* MgSr2Sb2 (P-3m1): PET-OMAD-S (machine-learned potential) (remark: without LO-TO splitting) highest zone-center phonon frequency 154 cm-1
* Rh2ZnAl (Fm-3m), +2% axial strain along [001] at fixed cross-section: PBEsol (remark: without LO-TO splitting) highest zone-center phonon frequency 295 cm-1
* Zn2SSe (I41/amd), P = 2 GPa: r2SCAN (remark: without LO-TO splitting) highest zone-center phonon frequency 272 cm-1
* MnPt5 (Cmmm): r2SCAN (remark: without LO-TO splitting) highest zone-center phonon frequency 216 cm-1
* Zr2InAl (P4/mmm), (100) plane strained biaxially by +1%, remaining dimensions unchanged: r2SCAN (remark: without LO-TO splitting) highest zone-center phonon frequency 296 cm-1
* Y2AlSi2 (Immm), (001) plane strained biaxially by +1%, remaining dimensions unchanged: HISS (remark: without LO-TO splitting) highest zone-center phonon frequency 384 cm-1
* ZnPb3S4 (C2/m): HSE06 (remark: doubtful: it relaxed to a cell whose proportions differ from the given one's by over 8%; without LO-TO splitting) highest zone-center phonon frequency 406 cm-1
* Ta2CrMn2V (C2/m): PBEsol (remark: without LO-TO splitting) highest zone-center phonon frequency 402 cm-1